DFT results

TaRhGa (#189) was studied in r²SCAN, where its Ta 5d PDOS per atom integrated over occupied states equals 3.9, its E<sub>F</sub>-referenced center of mass of the occupied Ta 5d partial DOS equals -2.86 eV, its Rh 4d PDOS per atom integrated over occupied states equals 8.2, its E<sub>F</sub>-referenced center of mass of the occupied Rh 4d partial DOS equals -3.47 eV, its Ga 4s PDOS per atom integrated over occupied states equals 1.1 and its E<sub>F</sub>-referenced center of mass of the occupied Ga 4s partial DOS equals -7.68 eV. Li<sub>4</sub>Cr<sub>2</sub>(HPO<sub>4</sub>)<sub>3</sub>(PO<sub>4</sub>) (#1) was studied in r²SCAN+U, where its Cr 3d PDOS per atom integrated over occupied states equals 4.2, its occupied Cr 3d band centre relative to the VBM equals -3.35 eV, its H 1s PDOS per atom integrated over occupied states equals 0.2, its occupied H 1s band centre relative to the VBM equals -9.81 eV, its P 3p PDOS per atom integrated over occupied states equals 1.0 and its occupied P 3p band centre relative to the VBM equals -8.08 eV.